Calculated properties

gaseous CoI(CO)2, name: dicarbonyliodocobalt | G0W0@ωB97X-D3(BJ)//ωB97X-D3(BJ) (remark: not checked against measurements) | ionization energy of occupied level 7, counted from the highest, degenerate levels grouped 9.7 eV | ionization energy of occupied level 8, counted from the highest, degenerate levels grouped 10.3 eV | ionization energy of occupied level 9, counted from the highest, degenerate levels grouped 10.7 eV | ionization energy of occupied level 10, counted from the highest, degenerate levels grouped 10.9 eV | ionization energy of occupied level 11, counted from the highest, degenerate levels grouped 11.2 eV | ionization energy of occupied level 12, counted from the highest, degenerate levels grouped 11.5 eV
VN (space group P-6m2), dissolved Ni, rich limits set by the pure elements or spontaneous vacancies, ignoring other compounds | RPBE on r2SCAN geometries (remark: not checked against measurements) | equilibrium activation energy for diffusion by the interstitial mechanism, relative to its most stable site (V-rich limit) 6.26 eV | equilibrium activation energy for diffusion by the interstitial mechanism, relative to its most stable site (N-rich limit) 8.21 eV
clean Rh(111), band of the up-and-down vibration of H bonded to three Rh (one mode per cell) at the reacting site after the step H2O → OH* + H* (H2O dissociates at a bond to H), slab model with a cell area of 1.0 nm² | r2SCAN+rVV10 (remark: not checked against measurements; the product may have lower forms) | surface-normal component of the infrared intensity per cell 0.4 km/mol
Ru(0001)/w-Al0.67Sc0.33N(0001)/Ru(0001) junction in short circuit, 10 cation planes thick, ordered alloy with zigzag chains of the rarer cation, hcp Ru strained to fit the film, abrupt single-domain model, planes counted from the interface that the polarization points away from | r2SCAN+rVV10 (remark: not checked against measurements) | out-of-plane polar shift between the cation and anion sublattices at cation layer 1 0.50 Å | out-of-plane polar shift between the cation and anion sublattices at cation layer 2 0.51 Å | out-of-plane polar shift between the cation and anion sublattices at cation layer 3 0.51 Å | out-of-plane polar shift between the cation and anion sublattices at cation layer 4 0.51 Å | out-of-plane polar shift between the cation and anion sublattices at cation layer 5 0.51 Å | out-of-plane polar shift between the cation and anion sublattices at cation layer 6 0.51 Å
amorphous In-Ga-Zn-O (In:Ga:Zn = 3:2:1), In atom (bonded to 5 O; 3.50 Å from the defect) at an O vacancy (charge 0; the missing O was bonded to 3 In; nearest metals In at 1.9 Å, In at 1.9 Å, In at 2.5 Å, In at 3.0 Å and Ga at 3.4 Å) | DFT (r2SCAN) (remark: such values missed their lab check, which had only other elements; a learned potential made the glass) | C_Q(¹¹⁵In) 114 MHz | electric-field-gradient (EFG) asymmetry η 0.84
indium gallium oxide (amorphous, 3 In per 1 Ga), O atom (bonded to 3 In and 1 Ga; 3.17 Å from the defect) at an O vacancy with one H 2.3 Å away (charge -1; as H on metal; the missing O was bonded to 4 In; the metals nearest to the vacant site are Ga at 1.6 Å, In at 2.2 Å, In at 2.3 Å, In at 2.6 Å and In at 3.7 Å) | HSE06 on r2SCAN geometries (remark: such values missed their lab check; a learned potential made the glass; it may ionize in a larger cell; metals trap two of the electrons, and in HSE06 such forms are almost never as stable as charge +1) | C_Q(¹⁷O) -2.03 MHz
Ge(100)-(2×1):H with H–Ge–Ge–H dimers, Si atom (in Cl5Si2; bonded to 2 Cl and Si, and to Ge of the surface) of the adsorbed product of the step Ge-H* + Si2Cl6 → Ge-Si(SiCl3)Cl2* + HCl (SiCl3 = trichlorosilyl), coverage 0.78 × 10¹⁴ cm⁻² | r2SCAN ΔSCF on r2SCAN+rVV10 geometries (remark: its lab check passed, but had no case like this; the product may have lower forms) | Si 2p3/2 binding energy (referenced to the vacuum level of the adsorbate-free surface, calibrated to one measured line) 106.24 eV
alpha-Al2O3 (space group R-3c), Ca on Al's site next to Hf on Al's site, charge 0, atom: O with 2 Al at 1.84 to 1.86 Å, 1 Hf at 2.06 Å and 1 Ca at 2.36 Å, 2.1 Å from the defect | r2SCAN ΔSCF (remark: such values missed their lab check) | O 1s core-level binding energy shift from the defect-free crystal -0.38 eV | initial-state term of ΔEB(O 1s) (defective minus perfect crystal) -0.12 eV | final-state contribution to the O 1s core-level shift relative to the perfect crystal -0.26 eV